Q: What does r²SCAN give for Sn₃Ge₄C₃ in #8?
A: The computed band gap E_g is 0.00 eV.

Task: estimate the DD-r2SCANH result for ScSb2Se2S2Br in C2/m (-1% uniaxial strain along [010]).
Answer: computed band gap E_g 2.04 eV

Q: What does HISS give for Nd3SiN in Pm-3m?
A: The computed band gap E_g is 0.00 eV.

Task: estimate the evGW0@r2SCAN result for PbAsO₂I in #63.
Answer: computed band gap E_g 2.98 eV

Task: estimate the AM05 result for 4H-SiC (biaxially strained by -1.5% in the (10-10) plane).
Answer: computed band gap E_g 2.03 eV
As measured, unstrained SiC (4H, P63mc) has a band gap of 3.3 eV (approximate).

Task: estimate the HISS result for Ga₄AlAs₃Sb₂ in #160 (biaxially strained by +1.2% in the (10-10) plane).
Answer: computed band gap E_g 0.62 eV

Task: estimate the HSE06 result for tantalum titanium molybdenum silicide (Ta₂TiMoSi₄) in #25.
Answer: computed band gap E_g 0.00 eV

Q: What does LDA give for Sn₆Si₃Ge in #160 (under uniaxial strain of +1% in the [11-20] direction)?
A: The computed band gap E_g is 0.00 eV.

Q: What does HSE06 give for rubidium lithium magnesium sulfide (RbLiMgS₂) in #119 (same cell size and shape as KLiMgS₂)?
A: The computed band gap E_g is 4.40 eV.

Task: estimate the WC result for MgS in Pmmn.
Answer: computed band gap E_g 3.20 eV

Task: estimate the OFR2 result for Rh₂NiAl₃ intermetallic in #123.
Answer: computed band gap E_g 0.00 eV

Task: estimate the HISS result for barium gallium aluminum silicide (Ba₂Ga₂AlSi) in #115.
Answer: computed band gap E_g 0.00 eV

Q: What does LDA give for Cd₆ZnS₂Se₅ in #160?
A: The computed band gap E_g is 0.46 eV.

Q: What does LDA give for Mg₃GeSe₄ in #121?
A: The computed band gap E_g is 1.17 eV.

Q: What does HSE06 give for silver indium sulfide (AgInS₂) in #31 (remark: doubtful)?
A: The computed band gap E_g is 0.21 eV.
When AgInS2 (chalcopyrite, I-42d) is measured, the band gap is 1.87 eV (direct).

Task: estimate the HSE06 result for GeHfN2O in Cm.
Answer: computed band gap E_g 3.61 eV